We ran r²SCAN on orthorhombic AlCoAg14 (Cmmm) and found that its magnetic moment per atom is 0.1 μB/atom.
When Mn4WIn3 (P4/mmm) (on the lattice of Ti4WIn3) is calculated with r²SCAN, the magnetic moment per atom is 1.7 μB/atom.
We ran PBEsol+SOC on tetragonal VMnFeMg (P4/nmm) (remark: doubtful) and found that its magnetic moment per atom is 0.9 μB/atom.
When vanadium dioxide(R) (+0.75% uniaxial strain parallel to [110]) is calculated with PBEsol, the magnetic moment per atom is 0.3 μB/atom.
When ZrRuCoGa (P4/nmm) is calculated with r²SCAN, the magnetic moment per atom is 0.1 μB/atom.
When hexagonal URhIn (P-62m) is calculated with LDA, the magnetic moment per atom is 0.5 μB/atom.
When CuCrO4 (Cmcm) (+1.6% uniaxial strain along [100]) is calculated with r²SCAN, the magnetic moment per atom is 0.2 μB/atom.
When MoPt3 (Pm-3m) (+0.75% biaxial strain in the (001) plane) is calculated with LDA, the magnetic moment per atom is 0.0 μB/atom.
When tetragonal Co3PtNi2 (I41/amd) is calculated with r²SCAN-L, the magnetic moment per atom is 1.2 μB/atom.
When rhombohedral CdIrF6 (R-3) is calculated with HSE06, the magnetic moment per atom is 0.1 μB/atom.
We ran HSE06 on FePdAs (P4/nmm) and found that its magnetic moment per atom is 1.1 μB/atom.
When hexagonal Y3Ni2MnAl3 (P-62m) is calculated with WC, the magnetic moment per atom is 0.3 μB/atom.